Calculated properties

Task: estimate the ωB97M-V//ωB97X-D3(BJ) result for the gas-phase dissociation Mg(NEtMe)(OH) → Mg(OH) + NEtMe (remark: not checked against measurements).
Answer: ΔE_diss(0 K) 2.96 eV

Q: What does ωB97M-V//ωB97X-D3(BJ) give for the gas-phase dissociation Hf(NMe2)3(OH) → Hf(NMe2)3 + OH (remark: not checked against measurements)?
A: The ΔE_diss(0 K) is 5.84 eV.

Task: estimate the r²SCAN-D4//ωB97X-D3(BJ) result for the gas-phase dissociation SiBr(NMe2)3 → SiBr(NMe2)2 + NMe2 (remark: not checked against measurements).
Answer: ΔE_diss(0 K) 3.75 eV

Q: What does ωB97M-V//ωB97X-D3(BJ) give for the reaction SnH(NH2)3(g) → SnH(NH2)2(g) + NH2(g) (remark: not checked against measurements)?
A: The ΔE_diss(0 K) is 3.16 eV.

Q: What does B2GP-PLYP-D3(BJ)//ωB97X-D3(BJ) give for the reaction ZrCl(OH)2(g) → ZrCl(OH)(g) + OH(g) (remark: not checked against measurements; a ground state's spin is unsure)?
A: The ΔE_diss(0 K) is 5.73 eV.

Task: estimate the r²SCAN-D4//ωB97X-D3(BJ) result for the reaction ZrCl3Br(g) → ZrCl2Br(g) + Cl(g) (remark: not checked against measurements).
Answer: ΔE_diss(0 K) 4.94 eV

Task: estimate the CCSD(T)//ωB97X-D3(BJ) result for the gas-phase dissociation PCl2(SH) → PCl2 + SH (remark: not checked against measurements).
Answer: ΔE_diss(0 K) 2.61 eV

Task: estimate the ωB97M-V//ωB97X-D3(BJ) result for the gas-phase dissociation AsCl2(NHtBu) → AsCl2 + NHtBu (remark: not checked against measurements).
Answer: ΔE_diss(0 K) 2.82 eV

Q: What does r²SCAN-D4//ωB97X-D3(BJ) give for the gas-phase dissociation Si(nPr)Cl2 → Si(nPr)Cl + Cl (remark: not checked against measurements)?
A: The ΔE_diss(0 K) is 3.72 eV.

Task: estimate the B2GP-PLYP-D3(BJ)//ωB97X-D3(BJ) result for the gas-phase dissociation GeMe(OH) → GeMe + OH (remark: not checked against measurements).
Answer: ΔE_diss(0 K) 4.40 eV

Q: What does PBE0-D3(BJ)//ωB97X-D3(BJ) give for the gas-phase dissociation YCp3 → YCp2 + Cp (remark: not checked against measurements)?
A: The ΔE_diss(0 K) is 3.95 eV.

Q: What does PBE0-D3(BJ)//ωB97X-D3(BJ) give for the gas-phase dissociation Ti(OMe)4 → Ti(OMe)3 + OCH3 (remark: not checked against measurements)?
A: The ΔE_diss(0 K) is 3.81 eV.

Q: What does ωB97M-V//ωB97X-D3(BJ) give for the gas-phase dissociation MoMeF3 → MoF3 + CH3 (remark: not checked against measurements)?
A: The ΔE_diss(0 K) is 2.25 eV.

Task: estimate the PBE0-D3(BJ)//ωB97X-D3(BJ) result for the gas-phase dissociation Ru(acac)3 → Ru(acac)2 + acac (acac: acetylacetonato) (remark: not checked against measurements).
Answer: ΔE_diss(0 K) 3.12 eV

Task: estimate the PBE0-D3(BJ)//ωB97X-D3(BJ) result for the gas-phase dissociation CuCp(C2Me2) → CuCp + MeC≡CMe (C2Me2: 2-butyne) (remark: not checked against measurements).
Answer: ΔE_diss(0 K) 1.75 eV

Q: What does ωB97M-V//ωB97X-D3(BJ) give for Co–CO bond cleavage in gas-phase Co(CO) (remark: not checked against measurements; spin-contaminated)?
A: The ΔE_diss(0 K) is 1.00 eV.

Q: What does ωB97M-V//ωB97X-D3(BJ) give for the reaction WCl4Br(g) → WCl3Br(g) + Cl(g) (remark: not checked against measurements)?
A: The ΔE_diss(0 K) is 2.63 eV.

Q: What does PBE0-D3(BJ)//ωB97X-D3(BJ) give for the gas-phase dissociation NbCl4(NHMe) → NbCl4 + NHMe (remark: not checked against measurements)?
A: The ΔE_diss(0 K) is 2.53 eV.

Q: What does PBE0-D3(BJ)//ωB97X-D3(BJ) give for the gas-phase dissociation In(NCO)2 → In(NCO) + NCO (remark: not checked against measurements)?
A: The ΔE_diss(0 K) is 1.76 eV.

Q: What does B2GP-PLYP-D3(BJ)//ωB97X-D3(BJ) give for the gas-phase dissociation GeH2MeCl → GeH2Me + Cl (remark: not checked against measurements)?
A: The ΔE_diss(0 K) is 4.23 eV.

Q: What does B2GP-PLYP-D3(BJ)//ωB97X-D3(BJ) give for the reaction GeFCl3(g) → GeFCl2(g) + Cl(g) (remark: not checked against measurements)?
A: The ΔE_diss(0 K) is 3.84 eV.

Q: What does ωB97M-V//ωB97X-D3(BJ) give for the reaction TaF4(NH2)(g) → TaF4(g) + NH2(g) (remark: not checked against measurements)?
A: The ΔE_diss(0 K) is 4.21 eV.

Q: What does B2GP-PLYP-D3(BJ)//ωB97X-D3(BJ) give for the reaction Si(CF3)F2(g) → Si(CF3)F(g) + F(g) (remark: not checked against measurements)?
A: The ΔE_diss(0 K) is 5.03 eV.

Task: estimate the ωB97M-V//ωB97X-D3(BJ) result for the reaction CuCl(NH3)(g) → CuCl(g) + NH3(g) (remark: not checked against measurements).
Answer: ΔE_diss(0 K) 1.72 eV

Task: estimate the CCSD(T)//ωB97X-D3(BJ) result for the gas-phase dissociation YH2(OH) → YH(OH) + H (remark: not checked against measurements).
Answer: ΔE_diss(0 K) 3.03 eV

Q: What does PBE0-D3(BJ)//ωB97X-D3(BJ) give for the gas-phase dissociation Ru(EtCp)Et → RuEt + EtCp (remark: not checked against measurements; a species has a lower, rearranged form)?
A: The ΔE_diss(0 K) is 4.08 eV.

Task: estimate the PBE0-D3(BJ)//ωB97X-D3(BJ) result for the gas-phase dissociation FeCp(OH) → FeCp + OH (remark: not checked against measurements; a ground state's spin is unsure).
Answer: ΔE_diss(0 K) 4.37 eV

Task: estimate the r²SCAN-D4//ωB97X-D3(BJ) result for the gas-phase dissociation Si(NMe2)2(OiPr) → Si(NMe2)(OiPr) + NMe2 (remark: not checked against measurements).
Answer: ΔE_diss(0 K) 1.91 eV

Task: estimate the PBE0-D3(BJ)//ωB97X-D3(BJ) result for the gas-phase dissociation BMe2(AsH3) → BMe2 + AsH3 (remark: not checked against measurements; the neutral has a lower form).
Answer: ΔE_diss(0 K) 0.62 eV

Task: estimate the ωB97M-V//ωB97X-D3(BJ) result for the gas-phase dissociation SiH2(OH)2 → SiH2(OH) + OH (remark: not checked against measurements).
Answer: ΔE_diss(0 K) 5.62 eV

Task: estimate the PBE0-D3(BJ)//ωB97X-D3(BJ) result for the gas-phase dissociation Mo(NtBu)(NH2)2 → Mo(NtBu)(NH2) + NH2 (remark: not checked against measurements; a ground state's spin is unsure).
Answer: ΔE_diss(0 K) 3.21 eV

Task: estimate the r²SCAN-D4//ωB97X-D3(BJ) result for the gas-phase dissociation Hmmp → CH3OCH2C(CH3)OH + CH3 (parent molecule: 1-methoxy-2-methyl-2-propanol) (remark: not checked against measurements).
Answer: ΔE_diss(0 K) 3.20 eV